r2SCAN predicts that the (041) surface of Dy2RuB6 [Pbam] (ending in B over 2 B) has a mean of the two principal surface stresses (tension positive) of 2.7 N/m.